crystal; space group; case; functional; remark; result
As2O3; P21/c; sheet, 1 layer; DFT (LDA); -; ionisation energy 6.1 eV
monoclinic YScIn2N4(010) slab; C2/m; film thickness 5.0 Å; DFT-PBEsol; -; "mean nearest-neighbour (NN) spacing 2.213 angstrom; film thickness (nucleus to nucleus) 3.332 angstrom; shortest interatomic distance d_min 2.069 angstrom"
tetragonal TiCuAl2(110) slab; P4/mmm; film thickness 8.1 Å; rev-vdW-DF2; doubtful: it includes the strain energy of another functional's geometry; surface energy γ 1.6 J m-2
GeCrTe3; -; 2D sheet; DFT-PBE; -; electron affinity (EA) 4.6 eV
AlB2-type YB2(11-20) slab; P6/mmm; film thickness 8.2 Å; optB88-vdW; -; electronic DOS in a window of about ±0.2 eV centered on the Fermi energy 0.375 states/eV per atom
orthorhombic FeSb2(001) slab; Pnnm; film thickness 4.7 Å; DFT-PBEsol; -; "mean nearest-neighbour (NN) spacing 2.413 angstrom; film thickness (nucleus to nucleus) 3.007 angstrom; shortest interatomic distance d_min 2.253 angstrom"
tetragonal ZrGeO4; I4_1/a; -; DFT-r2SCAN; -; calculated E_g 4.5 eV
tetragonal Pb2ZrTiO6; P4mm; Bi replacing Ti, sublattice concentration 1/4; DFT-PBEsol; doubtful: it includes the strain energy of another functional's geometry; ΔE_sub 7.6 eV